DFT results

crystal	symmetry	system	functional	remark	result
GaPO4	Cmcm, orthorhombic	temperature: 300, mass of: Ga, mass: 50.9	Boltzmann equation in PET-MAD, on a structure that the potential relaxed and DFT didn't, with Ga's mass set to 50.9	-	wave-like tunneling fraction of κL at 300 K from the Boltzmann transport equation with a machine learning potential and one element's atomic mass altered 4.32 %; Γ_4ph/Γ_total of heat-carrying modes (300 K, MLIP-based BTE, modified mass for one element) 9.3 %; mean free path Λ50 at which the normalized cumulative κ_lat reaches 0.5 (BTE with an ML potential, one element's mass modified, T = 300 K) 24.7 nm; a-axis lattice thermal conductivity at 300 K (BTE, machine-learned potential, atomic mass of one element modified) 10.33 W m⁻¹ K⁻¹; lattice thermal conductivity along the b axis at 300 K from the Boltzmann transport equation using a machine-learning potential with the atomic mass of one element changed 9.39 W m⁻¹ K⁻¹; lattice thermal conductivity along the c axis at 300 K (BTE, machine-learning potential) with the atomic mass of one element changed 6.09 W m⁻¹ K⁻¹
Sr5As3Cl	P6_3/mcm, hexagonal	-	r²SCAN+rVV10	-	volume per atom 28.6 Å3/atom
Bi2MgSe4	R-3m	-	AMSET (on HSE06's bands)	-	electron mobility in the photodiode 158.1 cm2/V·s; mobility μp of holes in the photodiode material 52.1 cm2/V·s
Hf3Tc2In	P4/mmm	-	the Boltzmann equation for a metal (on r²SCAN's electron-phonon coupling, with PBEsol's spin-orbit correction)	-	electron mean free path λ at 300 K (r2SCAN, with any SOC correction) 9.5 nm; ρph(300 K) 24.58 μΩ·cm; r2SCAN resistivity of a square wire of width 8 nm at 300 K, including any spin-orbit correction 39.1 μΩ·cm; τ_Drude (300 K, r2SCAN, SOC-corrected where applicable) 14.7 fs; ρ_max/ρ_min over directions (r2SCAN, SOC-corrected where applicable) 2.78; phonon-limited resistivity at 300 K along the most conductive direction (r2SCAN, with any spin-orbit correction) 19.33 μΩ·cm
platinum indium selenide Pt2InSe3	P-3m1, trigonal	-	r²SCAN	without scattering by electrons; metallic, and in good metals electrons carry most of the heat; the lattice part leaves out scattering by electrons, so may be too high	lattice thermal conductivity along the a axis at 300 K from the Boltzmann transport equation with r2SCAN 3.03 W m⁻¹ K⁻¹; κph(300 K) parallel to b from the Peierls–Boltzmann equation at the r²SCAN level 3.03 W m⁻¹ K⁻¹; κL,c(300 K) from DFT (r2SCAN) + phonon BTE 0.93 W m⁻¹ K⁻¹; Tr(κL)/3 of the isotopically pure material at 300 K (BTE, r2SCAN functional) 2.37 W m⁻¹ K⁻¹; highest principal lattice thermal conductivity (LTC) at 300 K from an r2SCAN phonon BTE calculation 3.03 W m⁻¹ K⁻¹
intermetallic Nb2Zn3Al	P6_3/mmc, hexagonal	spin-orbit: if heavy	phonons alone in r²SCAN, at 300 K	-	ρph(300 K) 23.61 μΩ·cm; electron λ_mfp(300 K) 8.2 nm
indium gallium arsenide InGa2As3	Cc, monoclinic	-	r²SCAN+rVV10	-	heat of formation -0.40 eV atom⁻¹
Ag2MnGeS4	I-4, tetragonal	-	HSE06	-	theoretical Eg (direct) 2.32 eV; theoretical Eg (with SOC) 2.31 eV
BaBi2Nb2O9	I4/mmm	-	HSEsol	-	volume per atom 13.2 Å3/atom
(010) intermetallic LaNi2In2 surface	C2/m, monoclinic	no spin	r²SCAN	-	surface formation energy 1.19 J/m^2
rock-salt NbC	Fm-3m	-	PBEsol	-	logarithmically averaged phonon energy ħω_log 28.8 meV; London penetration depth λL in the clean limit 35 nm; coherence length ξ of the defect-free superconductor 54 nm; Fermi-surface variation of the superconducting energy gap Δ 28 %; electron–phonon coupling constant times mean square phonon energy 1312 meV²
scandium bismuth telluride Sc2BiTe	Pbcm, orthorhombic	(010) surface	r²SCAN	-	E_vac − EF 4.13 eV
magnesium boride MgB4	Pnma, orthorhombic	-	r²SCAN	-	lattice thermal conductivity along the a axis at 300 K from the Boltzmann transport equation with r2SCAN 10.03 W m⁻¹ K⁻¹; κph(300 K) parallel to b from the Peierls–Boltzmann equation at the r²SCAN level 16.83 W m⁻¹ K⁻¹; κL,c(300 K) from DFT (r2SCAN) + phonon BTE 12.07 W m⁻¹ K⁻¹; Λ50 at 300 K (phonon BTE, r2SCAN) 22.7 nm; Tr(κL)/3 of the isotopically pure material at 300 K (BTE, r2SCAN functional) 14.09 W m⁻¹ K⁻¹; proportion of heat-carrying phonon scattering due to four-phonon interactions in an r2SCAN BTE calculation at 300 K 10.2 %
(130) intermetallic SmSnBi surface	Cmcm, orthorhombic	-	r²SCAN+rVV10	-	surface formation energy 0.92 J/m^2
scandium gallium titanium oxide Sc3GaTi2O10	P2_1, monoclinic	-	r²SCAN+U with the gap of HSE06, with independent particles	-	film extinction coefficient at 248 nm 0.29; n (film, λ = 248 nm) 2.92
LaSc(BO3)2	R-3	wavelength: 589	HSE06 with independent particles, at 589 nm	-	HSE06 refractive index at 589 nm (for photon energies below the direct gap) 1.79; 589 nm birefringence with the HSE06 hybrid functional (if the photon energy is less than the direct gap) 0.059